Calculated properties

LAK on r²SCAN geometries run on amorphous InGaZnO4, O atom (bonded to 1 In, 1 Ga and 2 Zn; 2.97 Å from the defect) at an O vacancy (charge 0; the missing O was bonded to 3 In and 1 Zn; nearest metals Zn at 1.6 Å, In at 2.0 Å, In at 2.3 Å, In at 2.5 Å and Zn at 3.0 Å) (remark: such values missed their lab check; a learned potential made the glass) finished: ¹⁷O QCC (C_Q) = 3.66 MHz